First-principles data

According to r2SCAN, a regular Si-Si bond with added S near the interface of SiO2 on Si0.75Ge0.25(001) strained to Si (at a depth of 1.6 Å in the Si0.75Ge0.25 from interface 1) (remark: one site in one model; shallow levels aren't counted) has a stable charge across the gap of Si0.75Ge0.25 of 0.00 e.

According to r2SCAN, an O vacancy with added S near the interface of HfO2/SiO2 on Si0.75Ge0.25(001) strained to Si (0.1 Å into the amorphous SiO2 from interface 1, the upper (001) face of Si0.75Ge0.25 against SiO2) (remark: one site in one model; shallow levels aren't counted) has a stable charge across the gap of Si0.75Ge0.25 of 0.00 e.